Calculated properties

Crystal; System; Theory; Remark; VBM depth below vacuum [eV]
ScSb₃Se₂Te₄; 2D sheet, +4.8% uniaxial strain in its plane, at right angles to a shortest lattice vector; HSE; doubtful; 5.3
Ga₂Te₂ClI; 2D sheet, +0.75% biaxial strain in its plane; PW91; doubtful; 5.8
TiHfS₂Se₂; 2D sheet, +0.5% uniaxial strain along a shortest lattice vector; GGA-PBE; doubtful; 5.7
MoS2; sheet; r²SCAN; -; 6.1
Bi₃SbTe₆; 2D sheet; GGA-PBE; -; 5.2
HfS₂; 2D sheet, -1.5% biaxial strain in its plane; HSE06@PBE; -; 6.8
SnS₂; 2D sheet; TPSS; -; 6.9
BiSbTe₃; 2D sheet; GGA-PBEsol; -; 5.1
ZrSnSe4; sheet, +0.75% biaxial strain in its plane; HSE; -; 6.5
In₂Cd₂O₅; 2D sheet; RPBE; -; 7.6
W₂S₃Se; 2D sheet; HSE; doubtful; 5.7
GeSb2STe3; sheet; GGA-PBE; doubtful; 4.9
Bi2As4Se6Te3; sheet; GGA-PBE; -; 5.5
BiInSb₄Se₆Te₃; 2D sheet, +2.4% biaxial strain in its plane; GGA-PBEsol; doubtful; 5.5
Ge₄SSeTe₂; 2D sheet; GGA-PBE; -; 4.4
Hf₃Se₅Te; 2D sheet, +1.6% uniaxial strain along a shortest lattice vector, other dimensions held; GGA-PBE; -; 5.4
SbI₃; 2D sheet, +0.8% biaxial strain in its plane; r²SCAN; -; 6.4
GaTe; sheet; HSE06@PBE; -; 5.7
HgGeS₂; 2D sheet, on the lattice of HgGeSe2; r2SCAN+rVV10; doubtful; 6.1
Cd2SSe; sheet; GGA-PBE; doubtful; 4.8
GaSe; 2D sheet, +2% biaxial strain in its plane; GGA-PBEsol; -; 5.8
BiSbS3; sheet; GGA-PBE; doubtful; 6.2
Ga₃TeSeS; 2D sheet; revPBE; -; 5.5
TiHf₂Se₆; 2D sheet; GGA-PBEsol; -; 5.3